TiSn3S8, sheet by r2SCAN → electron effective mass 0.45 m0